palmierite-type barium phosphate | r²SCAN | bulk modulus B: 80 GPa
AgCO₃ (space group C2/c, No. 15) | r²SCAN | bulk modulus B: 69 GPa
Au₄Cd (space group I4/m, No. 87) | r²SCAN | bulk modulus B: 136 GPa
HfTi₄Bi₄ (space group I4/m, No. 87) | GGA-PBEsol | bulk modulus B: 65 GPa
SrNiSi3 (space group I4mm) | r²SCAN | bulk modulus B: 97 GPa
CsSbTeO₆ (space group Imma, No. 74) | r²SCAN | bulk modulus B: 131 GPa
ScW₂ (space group Fd3̄m, No. 227) | r²SCAN | bulk modulus B: 190 GPa
AlGeAs (space group R3m, No. 160) | r²SCAN | bulk modulus B: 73 GPa
Pu₂AlSi₂ (space group Immm, No. 71) | r²SCAN | bulk modulus B: 84 GPa
TiGeTe₆ (space group C2/m, No. 12) | r2SCAN+rVV10 | bulk modulus B: 25 GPa
Ca₃Ni₆RuB₂ (space group R3̄m, No. 166) | r²SCAN | bulk modulus B: 122 GPa
chalcopyrite copper gallium sulfide | r2SCAN+rVV10 | bulk modulus B: 89 GPa; vs lab value: bulk modulus 94 GPa (chalcopyrite)